1. gaseous YCp, name: (cyclopentadienyl)yttrium: ωB97X-D3(BJ) (remark: a ground state's spin is unsure) center-to-ligand Y-C separation 2.607 Å
2. gaseous YPhCl2: PBE0-D3(BJ) distance from the central Y to the ligand C atom 2.265 Å, distance from the central Y to the ligand Cl atom 2.452 Å, IAO net atomic charge on the central yttrium atom 1.27 e, net atomic charge of the central yttrium atom by Bader partitioning 2.10 e
3. gaseous YMe, name: methylyttrium: ωB97X-D3(BJ) distance between the yttrium and carbon atoms 2.260 Å
4. gaseous YMe2(OH)⁻, doublet, anion of: hydroxodimethylyttrium: ωB97X-D3(BJ) center-to-ligand Y-C separation 2.404 Å, distance between the yttrium and oxygen atoms 2.049 Å, θ(C–Y–C) 105 °, C–Y–O interatomic angle 109 °
5. gaseous Y(nPr)3: PBE0-D3(BJ) distance from the central Y to the ligand C atom 2.343 Å, IAO net atomic charge on the central yttrium atom 1.18 e, net atomic charge of the central yttrium atom by Bader partitioning 1.95 e